DFT (PBEsol) run on In2Al3PAs4 (Cm, no. 8) finished: heat of formation = -0.35 eV per atom
r2SCAN+rVV10 run on U2Co2In (P4/mbm, no. 127), Zn at the In position, with 16.7% zinc finished: density of states within about 0.4 eV of the Fermi energy = 1.734 states/eV per atom
DFT (PBEsol) run on AgCuAl4 (P3m1, no. 156), (11-20) slab, film thickness 8.5 Å finished: work function = 4.08 eV
HISS run on Au8Sb, (110) thin film, ca. 13 Å thick, outermost gold exchanged for silver finished: work function = 4.15 eV
DFT (PBEsol) run on fluorite-type MgF2 finished: conduction-band effective mass = 0.49 m₀
r2SCAN meta-GGA run on TaNb4Ti2C7 (R-3m, no. 166) finished: unit-cell edge length a = 3.141 angstrom, length of lattice vector c = 53.76 angstrom
PET-OMat-S (machine-learned potential) run on Nb4VTl (Amm2, no. 38) finished: mean atomic volume = 18.3 A^3/atom
DFT-LDA run on Bi3S4 (R-3m, no. 166), Se at the S position (3-fold site), 1 in every 16 substituted finished: density of states within about 0.4 eV of the Fermi energy = 0.357 states/eV per atom
DFT (PBEsol) run on Hf3ZrTiSe9Cl, nanosheet, dopants on nearby sites finished: unit-cell edge length a = 7.313 angstrom, lattice parameter b = 15.90 angstrom, height difference Δz between the highest and lowest atoms = 3.330 angstrom, shortest Cl–Cl distance = 3.448 angstrom
DFT-LDA run on Ta4W (I4/m), (100) surface, 7.3 Å film finished: work function = 3.90 eV
r2SCAN meta-GGA run on Ca3Ga4Al2 (C2/m), neutral C interstitial, 27-atom cell finished: density of states within about 0.4 eV of the Fermi energy = 0.347 states/eV per atom
HISS run on YMn2Ge2 (I4/mmm, no. 139) finished: density of states within about 0.4 eV of the Fermi energy = 0.224 states/eV per atom, spin polarisation in the vicinity of the Fermi level = -27.48 %, max. atomic spin moment ms = 4.198 μB [experiment: ordered moment 2.95 μB (for Mn)]
r2SCAN meta-GGA run on MgFe3O5 (Cmcm, no. 63) (remark: not the ground state) finished: heat of formation = -1.86 eV per atom
HSEsol run on Pt2PdAu9 (P4/mmm), neutral Pt vacancy, 24-atom cell finished: density of states within about 0.4 eV of the Fermi energy = 0.262 states/eV per atom
DD-RSH-CAM run on Zn3Al2O6 (R3m), neutral Zn vacancy (site 1 of 3), 44-atom cell finished: computed energy of the lowest unoccupied state relative to the highest occupied state = 2.880 eV, total spin magnetic moment of the cell = 2 μB, max. atomic spin moment ms = 0.652 μB
HISS run on TaCo3 (I4/mmm, no. 139) finished: computed E_gap = 0.00 eV
HSE06 hybrid DFT run on Zr2TiRh3 (Immm, no. 71), neutral interstitial Zr, relative to the pure elements, supercell of 36 atoms (remark: doubtful: it includes the strain energy of another functional's geometry) finished: energy of formation = 4.43 eV
SevenNet-0 (machine-learned potential) run on Be4SO3 (Imma) (remark: doubtful: the cell and its end members may not have kept one structure) finished: alloy formation enthalpy from the P42/mnm parent compounds BeO and BeS = 237.2 meV/atom
TM run on K2AlF6, (10-10) thin film, roughly 10 angstroms thick, using the ordered phase's crystallographic axes, outermost potassium atoms replaced by sodium finished: density of states within about 0.2 eV of the Fermi energy = 1.341 states/eV per atom
r2SCAN meta-GGA run on Ta2WCu (P4/mmm, no. 123), (1 1 0) slab, film thickness 9.2 Å finished: computed E_gap = 0.00 eV
vdW-DF2 run on Mo2Rh2Pt5 (C2/m, no. 12), (1 0 0) slab, film thickness 16.5 Å finished: computed E_gap = 0.00 eV
MACE-MPA-0 (machine-learned potential) run on CaPbSn2TeS3 (C2/m, no. 12) finished: heat of formation = -0.73 eV per atom
OFR2 run on Sn5Ge7 (Cm, no. 8) finished: density of states within about 0.4 eV of the Fermi energy = 0.079 states/eV per atom
HSE06 hybrid DFT run on La2Cu2O5 (Pbam), As substituting for Cu, 1 in 8 finished: density of states within about 0.4 eV of the Fermi energy = 0.060 states/eV per atom
r2SCAN meta-GGA run on PbCd3Se4 (I-42m, no. 121) finished: incompressibility = 46 GPa
HSE06 hybrid DFT run on MgAgCl3 (R-3, no. 148), neutral Cl vacancy, relative to the pure elements, supercell of 40 atoms (remark: doubtful: it includes the strain energy of another functional's geometry) finished: energy of formation = 3.36 eV
PBEsol+DMFT run on Ti2In5, (100) thin film, ca. 10 Å thick, outermost indium exchanged for gallium finished: maximum long-time d-shell magnetic moment in the paramagnetic phase = 0.691 μB, instantaneous d-shell moment (maximum over sites) = 1.788 μB, quasiparticle mass renormalization = 1.452
DFT (PBEsol) run on GeSi3 (Pmmn), (001) surface, 21.9 Å film, hydrogen-capped finished: computed E_gap = 0.66 eV
MS0 run on YAgZrS4 (Imma, no. 74) finished: median optical transition energy E_med = 4.879 eV
DFT-LDA run on Ga2NAs (R3m, no. 160), (11-20) slab, film thickness 7.2 Å (remark: doubtful: it includes the strain energy of another functional's geometry) finished: surface energy γ = 0.44 J/m2
PET-MAD-S 1.6 (machine-learned potential) run on Au3Cu (Pm-3m, no. 221), Ge at the Cu position, 1 in every 8 substituted finished: substitution energy = 0.79 eV
rMS-RPBEl run on Zr4PdAu (P4/mmm) finished: density of states within about 0.4 eV of the Fermi energy = 0.644 states/eV per atom